First-principles data

crystal, space group, case, theory, remark, result
CH₂NH₂(a) → CH₂NH(a) + H(a) on the W(110) facet, -, -, rev-vdW-DF2, not checked against measurements, reaction energy at infinite separation of the adsorbed species -0.90 eV
Al₃Zr, "I4/mmm, no. 139", "vacant aluminum site, Al3Zr-type structure", RPBE, the same calculation in r2SCAN missed its lab check on diffusion in compounds, "migration barrier perpendicular to the c axis 0.94 eV; E_a for diffusion in the a–b plane, formation energy included, stoichiometric material at 300 °C 2.32 eV; E_m (⊥ c) from the lowest metastable minimum on the path 0.80 eV; migration energy along the c axis 1.08 eV; activation energy for diffusion along c (formation + migration), stoichiometric crystal at 300 °C 2.47 eV"
clean Co(0001), -, "surface Co atom (bonded to 9 Co, and to S of the adsorbate; 0.1 Å above the adsorbate-free surface's top heavy atom) beside reacted H2S (split into S (on Co) and 2 × H (on Co)), coverage 1.19 × 10¹⁴ cm⁻²", r2SCAN+rVV10, other products may be lower, d_min(Co–Co) 2.42 angstrom; largest bonded Co–Co distance 2.53 angstrom; cobalt–sulfur bond distance to the adsorbate 2.14 angstrom
the reaction TiCl* + H* → Ti* + HCl* on Si/Ti-terminated C54-TiSi2(131) (axes a < b < c), -, -, harmonic transition-state theory on r2SCAN+rVV10//rev-vdW-DF2, "the same calculation in rev-vdW-DF2 missed its lab check on barriers; freeing the products takes more than this barrier; no saddle, and the path may rise further; a reactant or product has no intact minimum", "log₁₀(k_1/s⁻¹), forward step, per site with θ = 1 for each adsorbed reactant, T = 200 °C -9.1; log₁₀(k_1/s⁻¹), forward step, per site with θ = 1 for each adsorbed reactant, T = 300 °C -5.1; log₁₀(k_1/s⁻¹), forward step, per site with θ = 1 for each adsorbed reactant, T = 400 °C -2.3"
Si–N bond cleavage by F⁻ in the silicon nitride cluster model Si(OH)₃-N(SiH₃)₂ in aqueous solution, -, "1 M etchant, 3 more waters treated explicitly, associative channel, distinct from the lowest-lying path found", ωB97M-V/SMD//B3LYP-D4, this method missed its lab check; ωB97M-V's Si-N barriers are far below those from measured etch rates, "overall free-energy barrier ΔG‡ (25 °C, largest climb from the reactants or any earlier minimum) 85.7 kJ mol⁻¹"
zincblende Ge₀.₅Si₀.₅, -, strontium-for-germanium substitution, hybrid DFT (HSE06), not converged with the cell's size, "PL FWHM (300 K, electron capture, initial charge 0) 0.22 eV"
the reaction N2H4* → NH2NH* + H* on Ru(0001), -, -, optB88-vdW//rev-vdW-DF2, not checked against measurements, reaction energy at infinite separation of the adsorbed species -0.68 eV
gas-phase reaction Sc(NHMe)3 → ScH(NHMe)2 + HN=CH2, -, -, transition-state theory on PBE0-D3(BJ), not checked against measurements; the saddle lies below the separated products, log10 of the HPL rate constant k∞ in s⁻¹ at 200 °C -6.4; log10 of the HPL rate constant k∞ in s⁻¹ at 300 °C -2.1; log10 of the HPL rate constant k∞ in s⁻¹ at 400 °C 1.0
Na_i in amorphous Al₂O₃, -, "q = +1 e, averaged over the simulation cells", PBEsol on r2SCAN geometries, not checked against measurements; a learned potential made the glass; a lower path may be missing, "effective migration barrier over 10 Å, measured from the lowest site 2.64 eV"
(112̄4)[11̄00] symmetric tilt grain boundary of hcp Hf, -, -, DFT (r2SCAN), this method missed its lab check; may include another fault beside the boundary; a lower structure may exist; may depend on the cell's size; the boundary is a wide layer, GB energy 0.623 J/m²; excess volume per unit area 0.14 angstrom
gas-phase reaction Bi(nPr)3 → Bi(nPr)2 + nPr, -, -, r2SCAN-D4//PBE0-D3(BJ), not checked against measurements, bond dissociation enthalpy (BDE) at 298 K 181.1 kJ mol⁻¹
Au2ScAl, Fm-3m, r2SCAN structure, HSE06 + Boltzmann transport with a constant mean free path, the same calculation in r2SCAN missed its lab check, ordinary Hall coefficient for ω_cτ ≪ 1 at 295 K (R_H < 0 for electrons) 1.47 ×10⁻¹⁰ m³/C
"Pca2₁ Hf₀.₅Zr₀.₅O₂ with 6.25% Ca on cation sites, compensated by vacancies on 3.12% of O sites", -, "coherently strained (001) film, -2% biaxial, disorder represented by one Hf₁₅Zr₁₅Ca₂O₆₂ quasirandom cell, single ferroelectric domain, 1-axis long, 3-axis parallel to the fluorite-referenced polarization", DFT (r2SCAN), not checked against measurements, elastic tensor component C44 86 GPa; elastic tensor component C55 81 GPa; elastic tensor component C66 119 GPa
Mo(NMe2)4 adsorbed on amorphous HfO2 with 6.7 OH per nm², -, 0.84 intact molecules per nm², HSE06-D3//r2SCAN+rVV10, "not checked against measurements; one small patch, and a learned potential made the glass; at best metastable, as a reacted form is lower in r2SCAN+rVV10", "electronic adsorption energy ΔE_ads, exothermic negative -1.37 eV"
F-precovered Ir(111) (13.6 F per nm²) with adsorbed CH₂OH, -, cell cross-section 1.03 nm^2, optB88-vdW//rev-vdW-DF2, the same calculation in rev-vdW-DF2 missed its lab check on clean surfaces, "formation energy taking CH₄(g), H₂O(g) and H₂(g) as reference states -0.37 eV; change in E_ads with respect to the pristine surface (positive = less strongly bound) -1.10 eV"
amorphous InGaZnO₄ generated with a cooling rate of 3 K/ps, -, "Ga atom (bonded to 4 O; 3.73 Å from the defect) at an O vacancy (charge +2; the missing O was bonded to 1 In, 1 Ga and 2 Zn; nearest metals Zn at 2.1 Å, In at 2.2 Å, Zn at 2.3 Å, Ga at 2.6 Å and Ga at 3.6 Å)", DFT (r2SCAN), such values missed their lab check; a learned potential made the glass; includes a lasting rearrangement of the glass, ⁷¹Ga QCC (C_Q) 19.2 MHz; electric-field-gradient (EFG) asymmetry η 0.83